tetragonal GdTl₉Te₆ (No. 87) / r²SCAN+rVV10 / magnitude of the Gd spin magnetic moment with spin-orbit coupling: 7.00 μ_B / total spin magnetic moment with spin-orbit coupling: 6.97 μB per formula unit
trigonal Ni₂AgRb₃Cl₉ (No. 164) / HSE06 / largest sphere-integrated Ni moment magnitude: 1.62 μ_B / largest sphere-integrated Ag moment magnitude: 0.26 μ_B
triclinic C₁₁H₁₅BO₃ (No. 2) / r²SCAN+rVV10 / Bader partial charge averaged over C sites: 0.02 e / Bader partial charge averaged over H sites: 0.11 e / Bader partial charge averaged over B sites: 2.30 e / Bader partial charge averaged over O sites: -1.37 e
CrRh2Zn (P4/mmm) / r2SCAN / atomic volume: 13.4 Å^3/atom
CuInHfTe3 (Pnma) / r²SCAN+rVV10 / magnitude of the In quadrupole coupling constant: 69.0 MHz / maximum indium nuclear quadrupole resonance (NQR) frequency: 11.4 MHz / EFG V_zz (Hf): -9.28 ×10²¹ V/m² / Hf-site field-gradient asymmetry parameter: 0.19 / magnitude of the Hf quadrupole coupling constant: 756 MHz / maximum hafnium nuclear quadrupole resonance (NQR) frequency: 161 MHz
orthorhombic GaPt₆Pd₅ (No. 71) / r2SCAN / avg. Im ε_inter for λ from 800 to 2500 nm: 62
orthorhombic In₄PtSr (No. 51) / r2SCAN / EFG V_zz (Sr): -4.03 ×10²¹ V/m² / Sr-site field-gradient asymmetry parameter: 0.72 / magnitude of the Sr quadrupole coupling constant: 29.7 MHz / maximum strontium nuclear quadrupole resonance (NQR) frequency: 4.74 MHz
monoclinic Sn₆SbTe₃Se₂ (No. 12) / r²SCAN+rVV10 / centre of gravity of the occupied Se 4p states with respect to the Fermi energy: -3.28 eV
KMgAuSe2 (Cmme) / r²SCAN+rVV10 shifted to the HSE06 gap / direct absorption onset at α = 1 μm⁻¹: 3.10 eV / computed blueshift of the absorption onset from the bandgap: 0.25 eV / direct absorption onset at α = 10 μm⁻¹: 3.67 eV / direct contribution to the absorption coefficient at 589 nm: 0.00 per μm / η_max of an ideal 0.5 μm thick solar cell (direct transitions only): 3.8 %
monoclinic YLiCsCl₅ (No. 15) / r²SCAN+rVV10 / E above hull: 59 meV atom⁻¹ / cohesion energy: 4.14 eV atom⁻¹ / D_calc: 2.74 g/cc
cubic ordered Na₁.₅Li₁.₅InF₆ (No. 230) / r2SCAN / electron effective mass for density of states calculations: 0.66 m_0 / N_C (300 K): 1.4e+19 cm^-3 / energy separation between the two lowest conduction bands: 1.20 eV / m_h: 11 m_0 / hole density-of-states effective mass: 15 m_0 / N_V (300 K): 1.4e+21 cm^-3
SiBCNH3Cl5 (P21/m) / HSE06 / computed band gap: 6.28 eV
trigonal Ga₂Pt₂YCa (No. 164) / r2SCAN / atomic volume: 20.6 Å^3/atom
LiOsWO6 (P42nm) / r2SCAN / Bader partial charge averaged over Li sites: 0.91 e / Bader partial charge averaged over Os sites: 2.46 e / Bader partial charge averaged over W sites: 3.11 e / Bader partial charge averaged over O sites: -1.08 e
trigonal PtMgBa₂ (No. 156) / r²SCAN+rVV10 / atomic volume: 40.6 Å^3/atom
ZrTiCu4 (P4/mmm) / r2SCAN / magnetic moment per atom: 0.05 μ_B/atom